| formula | symmetry | system | theory | remark | result | expt. |
|---|---|---|---|---|---|---|
| rhombohedral perovskite lanthanum aluminium oxide | - | +1.6% axial strain along [0001] at fixed cross-section | HSE06+BSE | - | refractive index at λ = 589 nm from the Bethe–Salpeter equation 2.153 | unstrained LaAlO3 (R-3c): refractive index = 2 (single crystal, at 611 nm) |
| LaAg4Zn2 | I4/mmm | - | PET-OMat-S (machine-learned potential) | - | average volume per atom 19.6 Å³ per atom | - |
| hydrogen bromide phase III | Cmc21 | under an applied pressure of 1.5 GPa | vdW-DF-cx | without LO-TO splitting | highest-frequency Γ mode without LO–TO splitting 1796 cm^-1 | - |
| PNO2F6 | C2/m | - | SevenNet-l3i5+D3(BJ) (machine-learned potential) | doubtful: it relaxed to a cell whose proportions differ from the given one's by over 8% | K_0 20 GPa | - |
| V3Nb3Pt2 | R32 | - | DFT (PBEsol) | - | lowest Γ-point phonon frequency excluding acoustic modes (imaginary reported as negative) 77.40 cm^-1 | - |
| barium aluminum niobate (Ba2AlNbO6) | Fm-3m | under an applied pressure of 1.5 GPa | DFT (LDA) | - | relative permittivity ε_r (electronic contribution, averaged over directions) 4.983; directionally averaged long-wavelength refractive index 2.232; optical anisotropy Δn (n_e − n_o) 0.000 | - |
| gadolinium orthogallate (GdGaO3) | R-3c | constrained to the GdAlO3 lattice | PBEsol+SOC | - | magnetic moment per atom 1.39 Bohr magnetons per atom | - |
| ordered In0.8Al0.2P0.2As0.8 | R3m | [11-20] axis strained uniaxially by -1% | PET-OMat-S (machine-learned potential) | - | average volume per atom 27.6 Å³ per atom | - |
| Be3ZnSeTe3 | Pm | biaxial ε_∥ = -1%, (100) plane | DFT (r2SCAN) | - | average volume per atom 22.4 Å³ per atom | - |
| NaAlSi | P-6m2 | - | GAM | without LO-TO splitting | highest-frequency Γ mode without LO–TO splitting 464 cm^-1 | - |
| HfFe5 | F-43m | +3.6% uniaxial strain along [110] | hybrid DFT (HSE06) | - | average volume per atom 14.1 Å³ per atom | - |
| Ag2Cu3Al2 | C2/m | [001] axis strained uniaxially by -2% | hybrid DFT (HSE06) | - | calculated band gap 0.00 eV | - |